PuBr3 [P63/m] by PBEsol+SOC => net magnetization 1.17 Bohr magnetons per atom
UPt [Cmcm] by LDA (remark: doubtful: this method may have relaxed the cell to another structure than the given one) => net magnetization 0.25 Bohr magnetons per atom [experiment: saturation moment per atom = 0.113 μB (CrB type)]
SnVSe4 [P2/m] by r2SCAN+rVV10 => net magnetization 0.19 Bohr magnetons per atom
Co2Fe2NbZr [Imm2] by r2SCAN (remark: doubtful) => net magnetization 0.79 Bohr magnetons per atom
TaFeGe [Pnma], (010) surface, 3.8 Å film by PBEsol => net magnetization 0.30 Bohr magnetons per atom
Pd8Fe(110) surface [I4/mmm], 11.6 Å slab by BEEF-vdW => net magnetization 0.64 Bohr magnetons per atom
ZnPt2Fe(110) surface [P4/mmm], 5.9 Å slab by HSE06 => net magnetization 0.96 Bohr magnetons per atom
ULi3O4 [I4/mmm] by HSE06 => net magnetization 0.12 Bohr magnetons per atom
InNi2U2(100) surface [P4/mbm], 11.2 Å slab by PBEsol (remark: doubtful) => net magnetization 0.39 Bohr magnetons per atom
Al3Co2Rh [P4/mmm] by HSEsol => net magnetization 0.18 Bohr magnetons per atom
Ru4Mn4Ti4Zr3Hf [P-43m] by r2SCAN (remark: doubtful) => net magnetization 0.20 Bohr magnetons per atom
OsFrF6(11-20) surface [R-3], 4.0 Å slab by PBEsol => net magnetization 0.38 Bohr magnetons per atom
AgCo3Ir2 [Pmm2] by PBEsol => net magnetization 0.78 Bohr magnetons per atom
Ni4Pt4Fe [I4/mmm] by r2SCAN => net magnetization 0.90 Bohr magnetons per atom
SbVO4(001) surface [P2_1/c], 7.7 Å slab by HSE06 (remark: not the ground state) => net magnetization 0.11 Bohr magnetons per atom
Ni2Co5, (001) film, parent-cubic {210} orientation, thickness of about 11 Å, with replacement of the outermost cobalt by copper by HISS (remark: doubtful: the run may have ended in a false, metastable or unconverged electronic or spin state) => net magnetization 1.33 Bohr magnetons per atom
NiPd2CoFeMn3 [C2/m] by HSE06 => net magnetization 2.41 Bohr magnetons per atom
SnPdSe2, (11-20) film, around 8 Å in thickness, indices relative to the ordered structure's axes, outermost Sn exchanged for Fe by HSE06 => net magnetization 0.33 Bohr magnetons per atom
Rh4Ni [C2/m] by PBEsol => net magnetization 0.12 Bohr magnetons per atom
VCrCsCl6(11-20) surface [P312], 12.4 Å slab by BEEF-vdW => net magnetization 0.67 Bohr magnetons per atom
NiRh2Cs2S4(110) surface [Fmmm], 7.6 Å slab by HSE03 => net magnetization 0.07 Bohr magnetons per atom
MnBaP2O7 [P-1] by r2SCAN => net magnetization 0.45 Bohr magnetons per atom
RuMnCaGe2(100) surface [I-4m2], 4.0 Å slab by r2SCAN => net magnetization 0.77 Bohr magnetons per atom
inverse trirutile V2WO6(100) surface, 7.0 Å slab by r2SCAN (remark: doubtful: the run may have ended in a false, metastable or unconverged electronic or spin state) => net magnetization 0.37 Bohr magnetons per atom